Calculated properties

When orthorhombic Ba₃Ag₉Al₂ (Immm) is calculated with r2SCAN meta-GGA, the V/N is 25.0 Å³ per atom.

We ran r2SCAN meta-GGA on SmNi4Sn2 (I4/mcm) and found that its V/N is 16.2 Å³ per atom.

We ran r2SCAN+rVV10 on Cs2BaCl4 (Pbam) and found that its V/N is 39.1 Å³ per atom.

We ran r2SCAN meta-GGA on YMg3Ni8 (R3m) and found that its V/N is 13.4 Å³ per atom.

When SrNi2Ge2 (I4/mmm) is calculated with r2SCAN meta-GGA, the V/N is 17.8 Å³ per atom.

When aluminate sodalite Sr₄Al₆O₁₂S is calculated with r2SCAN meta-GGA, the V/N is 17.3 Å³ per atom.

We ran r2SCAN meta-GGA on cubic Ti₇MoN₈ (Fm-3m) and found that its V/N is 9.5 Å³ per atom.

When GaCmTeO6 (P-31c) is calculated with r2SCAN meta-GGA, the V/N is 12.9 Å³ per atom.